Calculated properties

Compound & Space group & System & Functional & Remark & Result & experiment \\
\hline
indium gallium zinc oxide (InGaZnO$_{4}$) & #160 & Mn at the In position, site fraction 1/7 & r2SCAN50 & doubtful & theoretical widest gap near the Fermi level 6.226 eV & undoped InGaZnO4 (phase not stated): band gap 3.4 eV \\
Cs$_{3}$ReO$_{5}$ & #63 & neutral O vacancy (site 1 of 3), cell size N$_{atoms}$ = 36 & DD-r2SCANH & - & theoretical widest gap near the Fermi level 3.782 eV; theoretical gap between filled and empty levels 3.782 eV & - \\
majindeite (Mg$_{2}$Mo$_{3}$O$_{8}$) & - & Sn at the Mo position, site fraction 1/6 & DD-r2SCANH & doubtful: a label or description may not fit the structure that was computed & theoretical widest gap near the Fermi level 1.274 eV; theoretical gap between filled and empty levels 1.274 eV & - \\
GaAl$_{7}$P$_{8}$ & #111 & neutral Al vacancy (site 3 of 4), 64 atoms per supercell, pure elements as reference & DFT-PBEsol & - & defect formation energy 5.20 eV & - \\
Ti$_{3}$TaC & #12 & neutral Ta vacancy, cell size N$_{atoms}$ = 30 & DFT-HSE06 & - & density of states within about 0.4 eV of the Fermi level 0.674 states/eV per atom & - \\
LaCuIn3 & I4mm & - & DFT-PBEsol & - & volume 23.1 Å³/atom & - \\
Sc$_{8}$ZnCuSe$_{2}$S$_{4}$ & #12 & - & MACE-MPA-0 (machine-learned potential) & - & transverse speed of sound in a polycrystal 3.329 km/s; elastic Debye temperature 415.3 K & - \\
Zr$_{2}$V$_{3}$Ru (10$\bar{1}$0) & #194 & slab thickness = 9.0 Å & PET-OMAD-S (machine-learned potential) & - & surface energy 2.19 J/m2 & - \\
osmium disilicide (OsSi$_{2}$) & #64 & (001) facet, slab thickness = 10.3 Å & r2SCAN+rVV10 & - & work function 5.04 eV & - \\
Ca$_{2}$BiF (110) & #14 & slab thickness = 10.6 Å & r2SCAN+D3(BJ)-ATM & - & surface energy 0.77 J/m2 & - \\
YHBrI & P-3m1 & sheet, 2 layers & rVV10 & - & hole mass (harmonic mean over directions) 1.093 m_e & - \\
Sc2PBi & R-3m & (11-20) surface, 3.8 Å film & DFT-r2SCAN & - & ionization energy 4.77 eV & - \\